Calculated properties

monoclinic NpNaRb$_2$Br$_6$ in P2$_1$/c, No. 14 by r²SCAN+U -> E$_f$ -2.0 eV per atom
orthorhombic ordered Zr$_{0.5}$Ti$_{1.5}$Sb in Pmc2$_1$, No. 26 by r²SCAN -> E$_f$ -0.5 eV per atom
monoclinic RuZnLi$_4$O$_6$ in C2, No. 5 by r²SCAN -> E$_f$ -1.7 eV per atom
monoclinic Mo$_2$V$_4$C$_3$As$_3$ in C2/c, No. 15 by r²SCAN -> E$_f$ -0.5 eV per atom
monoclinic CeBaBS$_4$ in P2$_1$/m, No. 11 by r²SCAN -> E$_f$ -1.8 eV per atom
orthorhombic GaNi$_9$Y$_2$ in Cmmm, No. 65 by r²SCAN -> E$_f$ -0.4 eV per atom
orthorhombic MnTl$_5$Cl$_8$ in Cmmm, No. 65 by r²SCAN+U+rVV10 -> E$_f$ -1.1 eV per atom
ZrTa2Al4 in I4/mmm by r²SCAN -> E$_f$ -0.4 eV per atom